DFT results

the dissociative attachment process e + CuCl(OH2) → Cl⁻ + Cu(OH2) in the gas phase was studied in r2SCAN-D4//ωB97X-D3(BJ) (remark: not checked against measurements), where its 0 K thermochemical threshold energy equals 1.21 eV.

the gas-phase ion-pair formation e⁻ + SO2Br2 → SOBr2⁺ + O⁻ + e⁻ was studied in B2GP-PLYP-D3(BJ)//ωB97X-D3(BJ) (remark: not checked against measurements), where its 0 K thermochemical threshold energy equals 12.75 eV.

the gas-phase ion-pair formation e⁻ + As(OH) → As⁺ + OH⁻ + e⁻ was studied in B2GP-PLYP-D3(BJ)//ωB97X-D3(BJ) (remark: not checked against measurements; an atom's spin-orbit lowering may be too small), where its 0 K thermochemical threshold energy equals 11.14 eV.

the gas-phase ion-pair formation e⁻ + CuF(vtms) → Cu(vtms)⁺ (rearranged) + F⁻ + e⁻ (vtms: vinyltrimethylsilane) was studied in r2SCAN-D4//ωB97X-D3(BJ) (remark: not checked against measurements), where its 0 K thermochemical threshold energy equals 8.15 eV.

Within PBE0-D3(BJ)//ωB97X-D3(BJ), the gas-phase ion-pair formation e⁻ + GaCl2(SMe) → GaCl2⁻ + SMe⁺ + e⁻ (remark: not checked against measurements) is found to have a 0 K thermochemical threshold energy of 9.33 eV.

the dissociative attachment process e + CFCl2 → F⁻ + CCl2 in the gas phase was studied in B2GP-PLYP-D3(BJ)//ωB97X-D3(BJ) (remark: not checked against measurements), where its 0 K thermochemical threshold energy equals 0.83 eV.

the gas-phase ion-pair formation e⁻ + SiMe2(OSiH3) → SiMe2⁺ + SiH3O⁻ + e⁻ was studied in PBE0-D3(BJ)//ωB97X-D3(BJ) (remark: not checked against measurements), where its 0 K thermochemical threshold energy equals 9.08 eV.

the electron-impact fragmentation of TeF2 gas into the cation TeF⁺ and the atomic anion F⁻ was studied in CCSD(T)//ωB97X-D3(BJ) (remark: not checked against measurements), where its 0 K thermochemical threshold energy equals 9.48 eV.